Computed values

monoclinic gallium(III) oxide, zinc–sulfur defect pair (ZnGa–SO), spin-1/2 complex with net charge 0 and nearly Cs symmetry, on the gallium and oxygen sites with 4 O and 3 Ga neighbors at mean distances of 1.84 and 1.91 Å respectively | PBEsol on HSE06 geometries (remark: this charge is never the stable one) | total spin population on the Ga atoms: 0.01 electrons | total spin population on the O atoms: 0.37 electrons | total spin population on the S atoms: 0.59 electrons | total spin population on the Zn atoms: 0.03 electrons
wurtzite GaN (space group P63mc), Sc on Ga's site next to a vacancy of Ga, charge -2, spin 1/2, about C1 symmetry | DD-PBE0 on HSE06 geometries | total spin population on the Ga atoms: -0.01 electrons | total spin population on the N atoms: 1.01 electrons | total spin population on the Sc atoms: 0.00 electrons
IGZO (space group P2/m), substitutional tungsten impurity at the indium site (WIn), Ga and Zn ordered in rows, charge +2, spin 1/2, on the In site with 6 O at a mean 2.19 Å, about Ci symmetry | PBEsol on HSE06 geometries (remark: sensitive to the k-mesh) | total spin population on the Ga atoms: 0.01 electrons | total spin population on the In atoms: 0.07 electrons | total spin population on the O atoms: 0.26 electrons | total spin population on the W atoms: 0.65 electrons | total spin population on the Zn atoms: 0.01 electrons